| compound | space group | theory | remark | calculated VBM–CBM gap [eV] |
|---|---|---|---|---|
| La6IrSn2 | #189 | HSE06 hybrid DFT | - | 0.00 |
| Cs3K2NaAs2 | #12 | HSE06 hybrid DFT | - | 0.24 |
| Bi2Sb2STe5 | P2/m | rVV10 | doubtful: the gap is so narrow that the bands may be crossed or inverted | 0.04 |
| ordered LaP0.25As0.75 | #65 | r2SCAN meta-GGA | doubtful: the gap is so narrow that the bands may be crossed or inverted | 0.06 |